DFT results

| Crystal | Space group | System | Method | Remark | Result |
|---|---|---|---|---|---|
| Ge1 Li3 Mg1 | Cmcm | - | r2SCAN+rVV10, from the Fermi surface | - | direction-averaged plasma frequency 3.69 eV |
| Gd5 O12 Y3 | I212121 | temperature: 300, grain: 20, mass of: Gd, mass: 88.9 | Boltzmann equation in r2SCAN, with Gd's mass set to 88.9 | - | mean fractional linewidth ⟨Γ/ω⟩ at room temperature from the phonon BTE (r2SCAN, one element assigned a different mass) 1.41 %; share of κ_lat due to interband phonon tunnelling at room temperature (r2SCAN, Boltzmann equation, mass substitution on one element) 7.60 %; r2SCAN BTE 4ph share of heat-carrying phonon scattering at room temperature with mass substitution on one element 2.1 %; phonon mean free path at 50% cumulative lattice thermal conductivity at room temperature (BTE, r2SCAN, one element's mass changed) 118.5 nm |
| double perovskite La2NiTiO6 | - | - | r2SCAN+U | - | ΔE_f -3.2 eV per atom |
| Ca2 Cu1 Ni2 | Immm | - | r2SCAN+rVV10 | - | cell volume per atom 18 Å³/atom |
| Cu2InAlSe3S | P1 | - | Boltzmann equation in r2SCAN | - | fraction of the phonon thermal conductivity carried by interband tunneling at room temperature (r2SCAN BTE) 1.79 %; max-to-min anisotropy ratio of the phonon thermal conductivity at room temperature from r²SCAN BTE calculations 1.10; lowest directional κ_L at room temperature (r2SCAN, phonon BTE) 4.73 W/mK; average frequency-normalised phonon linewidth at room temperature (Boltzmann transport, r2SCAN) 2.80 %; avg. lattice thermal conductivity (LTC) at room temperature with the r2SCAN meta-GGA 4.96 W/mK |
| Al4 C4 Hf1 | P-3m1 | - | r2SCAN, for the best-conducting or the mean polarisation | above a zero of ε1 at 0.71 eV that is too damped to count | energy ħω_pl of the lowest plasma resonance (highest-conductivity or mean polarisation) 20.07 eV |
| Hf2 N3 Sc1 | P-3m1 | (10-13) slab | r2SCAN+rVV10 | - | E_surf 2.3 J/m^2 |
| Ag1 K1 Te3 Zr1 | Cmcm | - | r2SCAN meta-GGA | - | computed energy gap 0.0 eV |